Relaxed structures from a DFT study of N(CH3)3 adsorbed on Al-terminated Ni2Al3(10-11)

They can include metastable forms and reference structures, such as a clean host or a free molecule. Learned potentials proposed many of the starting structures, and made any amorphous part.

A slab (Al60C3H9NNi30), relaxed in rev-vdW-DF2 with the first 50 atoms held:
103
Lattice="11.7163 0 0 -5.5533 10.3166 0 0 0 25" pbc="T T F"
Al 5.361 1.13 6
Al 1.908 3.193 6
Al -1.546 5.256 6
Al 6.716 7.32 6
Al 3.262 9.383 6
Al 2.685 0.572 6.107
Al 8.154 1.882 6.054
Al -0.769 2.635 6.107
Al 4.7 3.946 6.054
Al 7.493 4.698 6.107
Al 1.246 6.009 6.054
Al 4.039 6.762 6.107
Al -2.208 8.072 6.054
Al 0.585 8.825 6.107
Al 6.055 10.136 6.054
Ni 9.837 0.777 7.418
Ni 6.383 2.841 7.418
Ni 2.929 4.904 7.418
Ni -0.524 6.967 7.418
Ni -3.978 9.031 7.418
Ni 7.162 0.221 7.528
Ni 3.708 2.284 7.528
Ni 0.254 4.348 7.528
Ni -3.2 6.411 7.528
Ni 5.063 8.474 7.528
Al 2.598 0.427 8.839
Al -0.856 2.49 8.839
Al 7.407 4.553 8.839
Al 3.953 6.617 8.839
Al 0.499 8.68 8.839
Al 5.391 1.179 8.892
Al 8.184 1.932 8.946
Al 1.937 3.243 8.892
Al 4.73 3.995 8.946
Al -1.517 5.306 8.892
Al 1.276 6.059 8.946
Al 6.746 7.369 8.892
Al -2.178 8.122 8.946
Al 3.292 9.433 8.892
Al 6.085 10.185 8.946
Ni 7.074 0.074 10.257
Ni 3.62 2.138 10.257
Ni 0.166 4.201 10.257
Ni -3.287 6.264 10.257
Ni 4.975 8.328 10.257
Ni 0.945 1.582 10.366
Ni 9.207 3.645 10.366
Ni 5.753 5.708 10.366
Ni 2.299 7.771 10.366
Ni -1.155 9.835 10.366
Al 8.105 1.794 11.634
Al 4.653 3.862 11.644
Al -2.255 7.99 11.64
Al 6.002 10.051 11.635
Al 2.61 0.451 11.712
Al -0.834 2.524 11.724
Al 1.977 3.293 11.745
Al 7.422 4.575 11.709
Al 1.182 5.911 11.698
Al 3.946 6.61 11.687
Al 0.506 8.686 11.706
Al 5.417 1.216 11.775
Al -1.496 5.358 11.758
Al 6.764 7.41 11.778
Al 3.311 9.463 11.775
Ni 0.824 1.388 13.192
Ni 9.098 3.453 13.176
Ni 5.662 5.519 13.192
Ni 2.189 7.587 13.226
Ni -1.273 9.662 13.193
Ni 9.88 0.852 13.256
Ni 6.422 2.934 13.267
Ni 2.946 5.022 13.318
Ni -0.434 7.032 13.306
Ni -3.917 9.111 13.27
Al 7.978 1.615 14.407
Al 1.821 3.217 14.406
Al 4.505 3.674 14.406
Al -1.481 5.187 14.432
Al 4.148 6.895 14.38
Al -2.35 7.773 14.396
Al 0.628 8.943 14.427
Al 5.877 9.824 14.402
Al 2.716 0.671 14.465
Al 5.329 1.132 14.485
Al -0.769 2.642 14.502
Al 7.571 4.764 14.465
Al 6.753 7.282 14.491
Al 3.236 9.388 14.48
Al 1.16 5.873 14.706
N 1.264 6.041 16.914
H 2.829 7.475 16.949
H 3.364 5.764 17.001
H 0.484 8.014 17.008
H -0.741 6.711 17.093
H 1.727 3.99 17.217
H -0.013 4.377 17.242
C 2.609 6.479 17.359
C 0.264 7.015 17.415
C 0.981 4.727 17.547
H 2.647 6.521 18.462
H 0.303 7.06 18.518
H 1.027 4.83 18.646

A slab (Al60C3H9NNi30), relaxed in rev-vdW-DF2 with the first 50 atoms held:
103
Lattice="11.7163 0 0 -5.5533 10.3166 0 0 0 25" pbc="T T F"
Al 5.361 1.13 6
Al 1.908 3.193 6
Al -1.546 5.256 6
Al 6.716 7.32 6
Al 3.262 9.383 6
Al 2.685 0.572 6.107
Al 8.154 1.882 6.054
Al -0.769 2.635 6.107
Al 4.7 3.946 6.054
Al 7.493 4.698 6.107
Al 1.246 6.009 6.054
Al 4.039 6.762 6.107
Al -2.208 8.072 6.054
Al 0.585 8.825 6.107
Al 6.055 10.136 6.054
Ni 9.837 0.777 7.418
Ni 6.383 2.841 7.418
Ni 2.929 4.904 7.418
Ni -0.524 6.967 7.418
Ni -3.978 9.031 7.418
Ni 7.162 0.221 7.528
Ni 3.708 2.284 7.528
Ni 0.254 4.348 7.528
Ni -3.2 6.411 7.528
Ni 5.063 8.474 7.528
Al 2.598 0.427 8.839
Al -0.856 2.49 8.839
Al 7.407 4.553 8.839
Al 3.953 6.617 8.839
Al 0.499 8.68 8.839
Al 5.391 1.179 8.892
Al 8.184 1.932 8.946
Al 1.937 3.243 8.892
Al 4.73 3.995 8.946
Al -1.517 5.306 8.892
Al 1.276 6.059 8.946
Al 6.746 7.369 8.892
Al -2.178 8.122 8.946
Al 3.292 9.433 8.892
Al 6.085 10.185 8.946
Ni 7.074 0.074 10.257
Ni 3.62 2.138 10.257
Ni 0.166 4.201 10.257
Ni -3.287 6.264 10.257
Ni 4.975 8.328 10.257
Ni 0.945 1.582 10.366
Ni 9.207 3.645 10.366
Ni 5.753 5.708 10.366
Ni 2.299 7.771 10.366
Ni -1.155 9.835 10.366
Al 8.104 1.795 11.634
Al 4.653 3.863 11.645
Al -2.254 7.992 11.64
Al 6.003 10.05 11.635
Al 2.609 0.45 11.712
Al -0.831 2.528 11.729
Al 1.978 3.294 11.741
Al 7.421 4.574 11.708
Al 1.182 5.912 11.699
Al 3.948 6.613 11.692
Al 0.508 8.692 11.714
Al 5.416 1.216 11.776
Al -1.496 5.36 11.755
Al 6.764 7.409 11.78
Al 3.312 9.465 11.768
Ni 0.823 1.388 13.191
Ni 9.099 3.453 13.174
Ni 5.662 5.518 13.193
Ni 2.19 7.589 13.222
Ni -1.274 9.661 13.195
Ni 9.879 0.852 13.251
Ni 6.422 2.936 13.269
Ni 2.943 5.022 13.322
Ni -0.434 7.03 13.308
Ni -3.918 9.111 13.273
Al 7.981 1.619 14.408
Al 1.807 3.223 14.395
Al 4.5 3.668 14.407
Al -1.467 5.175 14.424
Al 4.142 6.886 14.391
Al -2.356 7.762 14.393
Al 0.621 8.93 14.448
Al 5.876 9.828 14.403
Al 2.719 0.677 14.462
Al 5.336 1.126 14.487
Al -0.779 2.627 14.518
Al 7.577 4.771 14.461
Al 6.744 7.285 14.495
Al 3.233 9.389 14.465
Al 1.167 5.886 14.712
N 1.256 6.037 16.921
H 3.371 6.186 17.017
H 0.08 7.803 17.026
H 2.505 7.754 16.972
H -0.842 6.275 17.133
H 0.34 4.147 17.223
H 2.125 4.118 17.187
C 2.485 6.732 17.375
C 0.083 6.783 17.439
C 1.247 4.683 17.531
H 0.13 6.836 18.541
H 2.511 6.769 18.479
H 1.279 4.773 18.632

A slab (Al60C3H9NNi30), relaxed in rev-vdW-DF2 with the first 50 atoms held:
103
Lattice="11.7163 0 0 -5.5533 10.3166 0 0 0 25" pbc="T T F"
Al 5.361 1.13 6
Al 1.908 3.193 6
Al -1.546 5.256 6
Al 6.716 7.32 6
Al 3.262 9.383 6
Al 2.685 0.572 6.107
Al 8.154 1.882 6.054
Al -0.769 2.635 6.107
Al 4.7 3.946 6.054
Al 7.493 4.698 6.107
Al 1.246 6.009 6.054
Al 4.039 6.762 6.107
Al -2.208 8.072 6.054
Al 0.585 8.825 6.107
Al 6.055 10.136 6.054
Ni 9.837 0.777 7.418
Ni 6.383 2.841 7.418
Ni 2.929 4.904 7.418
Ni -0.524 6.967 7.418
Ni -3.978 9.031 7.418
Ni 7.162 0.221 7.528
Ni 3.708 2.284 7.528
Ni 0.254 4.348 7.528
Ni -3.2 6.411 7.528
Ni 5.063 8.474 7.528
Al 2.598 0.427 8.839
Al -0.856 2.49 8.839
Al 7.407 4.553 8.839
Al 3.953 6.617 8.839
Al 0.499 8.68 8.839
Al 5.391 1.179 8.892
Al 8.184 1.932 8.946
Al 1.937 3.243 8.892
Al 4.73 3.995 8.946
Al -1.517 5.306 8.892
Al 1.276 6.059 8.946
Al 6.746 7.369 8.892
Al -2.178 8.122 8.946
Al 3.292 9.433 8.892
Al 6.085 10.185 8.946
Ni 7.074 0.074 10.257
Ni 3.62 2.138 10.257
Ni 0.166 4.201 10.257
Ni -3.287 6.264 10.257
Ni 4.975 8.328 10.257
Ni 0.945 1.582 10.366
Ni 9.207 3.645 10.366
Ni 5.753 5.708 10.366
Ni 2.299 7.771 10.366
Ni -1.155 9.835 10.366
Al 8.107 1.799 11.643
Al 1.198 5.927 11.641
Al -2.261 7.987 11.635
Al 6.006 10.047 11.635
Al 2.62 0.461 11.725
Al 5.43 1.228 11.748
Al -0.841 2.511 11.709
Al 4.637 3.846 11.699
Al 7.4 4.547 11.687
Al 3.957 6.619 11.701
Al 0.51 8.703 11.711
Al 1.958 3.296 11.758
Al -1.498 5.346 11.778
Al 6.764 7.399 11.778
Al 3.318 9.469 11.775
Ni 0.836 1.389 13.179
Ni 9.115 3.456 13.193
Ni 5.643 5.523 13.225
Ni 2.18 7.599 13.193
Ni -1.275 9.642 13.19
Ni 9.877 0.871 13.267
Ni 6.4 2.958 13.315
Ni 3.021 4.97 13.308
Ni -0.463 7.048 13.269
Ni -3.936 9.105 13.257
Al 5.273 1.155 14.412
Al 7.958 1.61 14.403
Al 1.975 3.124 14.432
Al 7.6 4.829 14.38
Al 1.103 5.708 14.397
Al 4.088 6.888 14.415
Al -2.381 7.765 14.403
Al 5.876 9.863 14.406
Al 2.685 0.578 14.502
Al -0.691 2.703 14.464
Al -1.512 5.22 14.49
Al 6.697 7.321 14.485
Al 0.616 8.925 14.465
Al 3.227 9.388 14.486
Al 4.617 3.809 14.706
N 4.731 3.979 16.913
H 6.789 3.484 16.998
H 6.436 5.244 16.952
H 4.168 6.026 16.998
H 2.809 4.86 17.078
H 4.973 1.894 17.231
H 3.284 2.46 17.245
C 6.114 4.274 17.359
C 3.839 5.057 17.405
C 4.308 2.708 17.553
H 6.156 4.311 18.462
H 3.876 5.102 18.508
H 4.36 2.813 18.652
